DFT results

Compound  Space group  System  Functional  Remark  Result
Sb4SSe2Te3  Cm  -  PET-OMat-S+D3(BJ) (machine-learned potential)  -  bulk modulus 34 GPa
monoclinic YScTa2O8  P2  neutral oxygen self-interstitial (O_{i}), 24 atoms/cell  HSE06+D3(BJ)  -  calculated widest gap near the Fermi level 5.495 eV; calculated gap between filled and empty levels 5.495 eV
tetragonal ordered Sn0.5Ge0.5Te  P4/mmm  -  MACE-MPA-0 (machine-learned potential)  -  formation energy -0.18 eV per atom
NaBiSe2  Fd-3m  (001) surface, 6.0 Å film  LDA  doubtful: it includes the strain energy of another functional's geometry  surface energy 0.34 J/m²